First-principles data

| formula | space group | case | method | remark | surface energy [J/m2] |
|---|---|---|---|---|---|
| CsGaP | Immm | (100) surface, 5.8 Å film | hybrid DFT (HSE06) | doubtful: it includes the strain energy of another functional's geometry | 0.66 |
| hexagonal Mg3N2 | P63/mmc | (10-10) facet, d_slab = 12.0 Å | DFT (r2SCAN) | - | 1.43 |
| NiIn2 | Fddd | (010) surface, 11.7 Å film | PET-OMat-S (machine-learned potential) | - | 0.67 |
| rhombohedral CaHgBr2 | R-3m | (11-20) facet, d_slab = 4.1 Å | DFT (r2SCAN) | - | 0.18 |
| NpTe | Fm-3m | (110) surface, 6.5 Å film | DFT-PBEsol | - | 1.07 |
| tetragonal Ta2Al | I4/mcm | (101) facet, d_slab = 13.9 Å | WC | doubtful: it includes the strain energy of another functional's geometry | 2.65 |
| rhombohedral Na4BaAs2 | R-3m | (10-11) facet, d_slab = 12.8 Å | r2SCAN+SOC | doubtful: it includes the strain energy of another functional's geometry | 0.44 |
| tetragonal Ti3Ru2 | P4/mmm | (101) facet, d_slab = 9.0 Å | HSEsol | doubtful: it includes the strain energy of another functional's geometry | 3.09 |
| CoNi2B | Cmcm | (110) surface, 10.3 Å film | DFT (r2SCAN) | doubtful: it includes the strain energy of another functional's geometry | 2.56 |
| rhombohedral SrTiF6 | R-3m | (11-20) facet, d_slab = 14.3 Å | HISS | doubtful: it includes the strain energy of another functional's geometry | 0.12 |
| B3PAsSb | Cm | (010) surface, 6.8 Å film | PBEsol+D3(BJ) | doubtful: it includes the strain energy of another functional's geometry | 1.98 |
| ScHfCo2 | P4/mmm | (110) surface, 4.4 Å film | DFT (r2SCAN) | - | 2.03 |